1. reaction Ru(dmpd)2* → Ru(dmpd)* + dmpd* on Ru(10-15), dmpd: 2,4-dimethylpentadienyl: harmonic transition-state theory on r2SCAN+rVV10//rev-vdW-DF2 (remark: the same calculation in rev-vdW-DF2 missed its lab check on barriers; DFT didn't follow the whole path) log10(k_f/s⁻¹) at 200 °C 10.3, log10(k_f/s⁻¹) at 300 °C 10.7, log10(k_f/s⁻¹) at 400 °C 10.9, base-10 logarithm of the per-site reverse rate constant in s⁻¹ at 300 °C and unit coverages -10.8, log₁₀ of the surface reaction probability per collision from the gas phase at 300 °C 0.0
2. reaction Mo(CH3)Cp2Cl* + H* → MoCp2Cl* + CH4* on Mo(110): harmonic transition-state theory on r2SCAN+rVV10//rev-vdW-DF2 (remark: the same calculation in rev-vdW-DF2 missed its lab check on barriers; the barrier may be far too high, as the path may not begin at the reactant's lowest pose) lg(k_f/s⁻¹) at 200 °C, site-normalised, unit coverages -12.9, lg(k_f/s⁻¹) at 300 °C, site-normalised, unit coverages -8.4, lg(k_f/s⁻¹) at 400 °C, site-normalised, unit coverages -5.2, base-10 logarithm of the per-site reverse rate constant in s⁻¹ at 300 °C and unit coverages -5.0